Task: estimate the r2SCAN+rVV10 result for KZnN [P63/mmc].
Answer: theoretical E_g (direct) 0.17 eV

Q: What does PBE give for K4TlI5 [C2/m]?
A: The magnetic moment is 0.0 μB per atom.

Task: estimate the r2SCAN+U+rVV10 result for TlMoCl6 [R-3m].
Answer: volumetric mass density 4.06 g cm⁻³ and energy relative to competing phases 101 meV/atom

Task: estimate the r2SCAN result for orthorhombic YPdGe [#44].
Answer: V/N 20 A^3/atom